Simulation summary

* antimony telluride (Sb2Te3), Sb PKA, tetradymite structure, recoiling atom with 6 Te bonds, 140-atom supercell, 0 K, at the r2SCAN+rVV10 lattice, about 3° off the direction of one bond, heading into that neighbour, 3° from the nearest bond, 54° from the c axis, trajectory line 0.1 Å from the Te atom 3.0 Å ahead, single trajectory, PKA energy 14.3 eV: r2SCAN molecular dynamics PKA kinetic energy at t = 862.8 fs 0.06 eV, PKA kinetic energy at t = 1290.3 fs 0.02 eV
* ordered In0.5Ga0.5As, Ga PKA, CuAu ordering of the zinc blende lattice, 4-fold coordinated by As, 144-atom cell, 0 K, [0.79 -1 -0.08] recoil 30° away from the closest bond, line 0.6 Å from the Ga atom 4.1 Å ahead, one 13.1 eV event: r2SCAN molecular dynamics PKA kinetic energy at t = 653.31 fs 0.03 eV, PKA kinetic energy at t = 975.81 fs 0.04 eV
* hafnium oxide (HfO2), O PKA, monoclinic baddeleyite structure with a < b < c and β = 99°, knocked-on atom with 3 bonded Hf neighbours, 192-atom cell, 0 K, initial velocity along [0.28 -0.91 -1], 45° from aiming at a bonded neighbour, path missing the O atom 2.5 Å ahead by 0.3 Å, single trajectory after a 39.1 eV recoil: r2SCAN molecular dynamics (remark: the pseudopotentials are a few % off in the closest collision) PKA kinetic energy at t = 314.31 fs 0.10 eV, PKA kinetic energy at t = 468.05 fs 0.16 eV
* aluminum arsenide (AlAs) (#216), As PKA, single 32.6 eV recoil event in a 144-atom cell at 0 K, 4-fold Al coordination, launched ~3° from [110] and 33° from the vector to a bonded neighbour, initial line of flight passing 0.2 Å from the As atom 4.0 Å ahead: r2SCAN molecular dynamics PKA kinetic energy at t = 59.97 fs 3.21 eV, PKA kinetic energy at t = 89.89 fs 1.55 eV, PKA kinetic energy at t = 134.5 fs 0.90 eV, PKA kinetic energy at t = 202.79 fs 0.73 eV, PKA kinetic energy at t = 302.63 fs 1.02 eV, PKA kinetic energy at t = 452.71 fs 0.46 eV
* Si2N2O, recoiling Si atom, sinoite structure, axes c < b < a, bonded to 3 N and 1 O, 200-atom cell at 0 K, kicked along [0.4 -1 0.14], 32° from pointing at a bonded neighbour, on a line that passes 0.5 Å from the Si atom 3.0 Å ahead, one trajectory after a recoil of 56.3 eV: r2SCAN molecular dynamics PKA kinetic energy at t = 36.96 fs 0.44 eV, PKA kinetic energy at t = 55.3 fs 0.01 eV, PKA kinetic energy at t = 83.28 fs 0.21 eV, PKA kinetic energy at t = 123.46 fs 0.84 eV, PKA kinetic energy at t = 184.81 fs 0.32 eV, PKA kinetic energy at t = 275.46 fs 0.85 eV
* BN (F-43m), recoiling N atom, bonded to 4 B, 184-atom cell at 0 K, kicked about 3° off [100], 52° from pointing at a bonded neighbour, on a line that passes 0.2 Å from the N atom 3.6 Å ahead, one trajectory after a recoil of 29.7 eV: r2SCAN molecular dynamics PKA kinetic energy at t = 2.78 fs 24.65 eV, PKA kinetic energy at t = 3.92 fs 21.11 eV, PKA kinetic energy at t = 5.13 fs 17.51 eV, PKA kinetic energy at t = 7.83 fs 11.38 eV, PKA kinetic energy at t = 12.1 fs 6.04 eV, PKA kinetic energy at t = 17.83 fs 2.33 eV
* GaN (P63mc), recoiling N atom, wurtzite structure, bonded to 4 Ga, 192-atom cell at 0 K, kicked about 3° off the line of one of its bonds, towards that neighbour, 3° from pointing at a bonded neighbour, 71° from the c axis, on a line that passes 0.1 Å from the Ga atom 1.9 Å ahead, one trajectory after a recoil of 29.7 eV: r2SCAN molecular dynamics PKA kinetic energy at t = 294.33 fs 0.26 eV, PKA kinetic energy at t = 438.19 fs 0.04 eV
* IGZO (InGaZnO4), O PKA, layered structure with Ga/Zn ordering, lattice parameters b < a < c, bonded to 1 Ga and 3 In, 182-atom cell, 0 K, knock-on direction roughly 3° off [-100], 28° away from the nearest bond direction, path passing 1.1 Å from the In atom 2.0 Å ahead, one trajectory after a 22.6 eV recoil: r2SCAN molecular dynamics (remark: may be off, as a trajectory didn't conserve energy well) PKA kinetic energy at t = 311.6 fs 0.12 eV